According to PBEsol ΔSCF on r2SCAN+rVV10 geometries, a surface Hf atom (bonded to 4 F and 4 O; 2.2 Å below the adsorbate-free surface's top heavy atom) beside intact adsorbed WF6 on fluorinated monoclinic HfO2(-111), with 18.3 F per nm² (coverage 0.76 per nm²) (remark: its lab check passed, but had no case like this; the surface is metastable, as it has a lower form; its calibration, in a metal, may not carry over; a bond of the surface opens; less sure for a transition metal in a compound) has a binding energy Eb of the hafnium 4f7/2 level with respect to the vacuum level of the surface without adsorbates (calibrated to one measured line) of 24.27 eV.